Computed values

crystal & case & theory & remark & isotropic hyperfine coupling constant of ¹⁷⁷Hf [MHz] & ¹⁷⁷Hf anisotropic hyperfine parameter b (A∥ = a + 2b) [MHz] \\
\hline
m-hafnium dioxide & complex formed by substitutional N on the O site and substitutional N on the O site (NO–NO), charge +1, spin 1/2, on the O site with 3 Hf at a mean 2.08 Å and the O site with 3 Hf at a mean 2.08 Å, about C1 symmetry, nucleus: Hf with 6 O at 2.06 to 2.27 Å and 1 N at 2.20 Å, 3.01 Å from the atom with the most spin & PBEsol on HSE06 geometries & the isotropic part lacks core polarization & 90.9 & 6.22 \\